Simulation summary

| Formula | Case | Functional | Mean length of the stretching bonds [Å] |
|---|---|---|---|
| Q³ α-cristobalite SiO2(101) surface (4.9 SiOH nm⁻²) | band of the Si-O stretch of OH bonded to Si (mixed with the motion of the slab's own bonds; the lower in wavenumber of 2 such; one mode per cell) at the reacting site before the step O-HfCl3* + MeNH2 → O-HfCl2(NHMe)* + HCl (earlier: HfCl4 binds at O-H and loses Cl as HCl), 1.6 nm² cell | GGA-PBEsol | 1.643 |